Computed values

r2SCAN gives the point defect Nb_Y in YAl3N4 (space group Cm) (ordered alloy) a nearest-neighbor Nb-N distance (charge state +2) of 1.90 angstrom, a Nb off-site displacement, q = +2 of 0.01 angstrom, a nearest-neighbor Nb-N distance (charge state +1) of 1.97 angstrom and a Nb off-site displacement, q = +1 of 0.04 angstrom.
ωB97M-V//ωB97X-D3(BJ) predicts that gaseous YH(NEtMe)2 (name: bis(ethylmethylamido)hydridoyttrium) has an E(cation//rearranged cation) − E(cation//neutral) of -0.68 eV and an energy of the optimised anion relative to the vertically formed anion of -0.25 eV.
r²SCAN+rVV10 on rescaled rev-vdW-DF2 geometries predicts that Si/Ti-terminated Ti5Si3(0001) with one Ti atom 0.2 Å below the surface replaced by Pt (remark: the same calculation in rev-vdW-DF2 missed its lab check on pure metals; the slab may have a lower magnetic state) has a reaction energy ΔE for host + Pt(s) → Pt-substituted host + Ti(s) of -0.96 eV and a ΔE_seg (this site minus the equivalent site at 5.1 Å depth) of -1.40 eV.
TASK on r²SCAN+rVV10 geometries gives 2H-WSe2 (P63/mmc) with V on 12.5% of the W sites (2.0×10²¹ cm⁻³) (bulk layered crystal, periodic array of neutral dopants, at the undoped r2SCAN+rVV10 lattice, no spin-orbit coupling) (remark: not checked against measurements; one dopant per cell can't show mixed charge states) a no. of itinerant holes per dopant atom of 1.
r2SCAN gives Pt on Mo's site in MoP (space group P-6m2) (remark: not checked against measurements) a solution energy of Pt relative to bulk Pt and bulk Mo of 2.14 eV.
PBE0-D3(BJ)/SMD//B3LYP-D4 predicts that the Si(OSiH3)3-NHSiH3 + H2F3⁻ reaction in water (Si–N cleavage, silicon oxynitride cluster model) (associative attack at 1 molar etchant, with 3 more water molecules included explicitly) (remark: this method missed its lab check; ωB97M-V's Si-N barriers are far below those from measured etch rates) has an activation free energy at 25 °C (largest rise from the reactants or any earlier minimum) of 60.0 kJ/mol and a log10 of the per-bond transition state theory rate in s⁻¹ at 25 °C in 1 M etchant of 2.3.
r²SCAN+rVV10 on r²SCAN geometries predicts that interstitial Ru in amorphous ZrSiO4 (charge state +4, EF at midgap, averaged over the lowest-energy site of each cell) (remark: not checked against measurements; a learned potential made the glass) has a solution energy referenced to bulk Ru of 4.53 eV and a solution energy (atomic Ru reference) of -2.14 eV.
ωB97M-V/C-PCM//B3LYP-D4 predicts that wet-etch cleavage of the Ge–O bond of Ge(GeH3)3–OGeH3 (Ge native-oxide cluster model) by H3PO4(aq) (associative attack at 1 molar etchant, with 3 more water molecules included explicitly) (remark: this method missed its lab check) has a free energy of the pre-reaction complex with respect to the isolated reactants at 25 °C of 22.5 kJ/mol, a G_rel of the 1st TS (forming Ge–O bond, 25 °C, zero at separated reactants) of 76.0 kJ/mol, a Gibbs free energy change for forming the intermediate adduct from the separated reactants at 25 °C of 27.5 kJ/mol and a product-complex free energy at 25 °C, referenced to the free reactants of -0.3 kJ/mol.